First-principles data

| Compound | Symmetry | Theory | Remark | Bulk modulus [GPa] |
|---|---|---|---|---|
| SnSi3C2Ge2 | Cmm2 | PET-OMAD-S (machine-learned potential) | - | 102 |
| MgIr6Ga6 | P6/mmm | MACE-MPA-0 (machine-learned potential) | - | 172 |
| MgGeN2 | R3m | GGA-PBE | - | 128 |
| La2CoVO6 | P4/mmm | PET-OMat-S (machine-learned potential) | - | 138 |
| Ga6BAs3Sb4 | R3m | PET-OMat-S (machine-learned potential) | - | 53 |
| Na4Ca2CS2 | P4/mmm | PET-OMat-S (machine-learned potential) | - | 29 |
| B2 ErZn | Pm-3m | PET-OMat-S (machine-learned potential) | not the ground state | 60 |
| lead tin niobium oxide (Pb2SnNb3O9) | P4/mmm | SevenNet-l3i5 (machine-learned potential) | - | 169 |